Simulation summary

- gaseous Zr(NMe2)3(SMe), name: tris(dimethylamido)(methanethiolato)zirconium: ωB97M-V//ωB97X-D3(BJ) N 2p share of the orbital emptied by vertical ionization 49 %, S 3p share of the orbital emptied by vertical ionization 30 %, H 1s share of the orbital emptied by vertical ionization 13 %, Zr 4d share of the orbital emptied by vertical ionization 4 %, root-mean-square radius of the orbital emptied by vertical ionization 2.3 Å
- gaseous ScCl2(NMe2), name: dichloro(dimethylamido)scandium: ωB97M-V//ωB97X-D3(BJ) N 2p share of the orbital emptied by vertical ionization 66 %, H 1s share of the orbital emptied by vertical ionization 17 %, Sc 3d share of the orbital emptied by vertical ionization 10 %, root-mean-square radius of the orbital emptied by vertical ionization 1.5 Å
- gaseous TiCl3(hmds), name: (bis(trimethylsilyl)amido)trichlorotitanium: ωB97M-V//ωB97X-D3(BJ) N 2p share of the orbital emptied by vertical ionization 50 %, C 2p share of the orbital emptied by vertical ionization 24 %, Cl 3p share of the orbital emptied by vertical ionization 10 %, Ti 3d share of the orbital emptied by vertical ionization 7 %, root-mean-square radius of the orbital emptied by vertical ionization 2.2 Å
- gaseous La(NCO)3, name: tris(isocyanato)lanthanum: ωB97M-V//ωB97X-D3(BJ) N 2p share of the orbital emptied by vertical ionization 60 %, O 2p share of the orbital emptied by vertical ionization 35 %, root-mean-square radius of the orbital emptied by vertical ionization 2.0 Å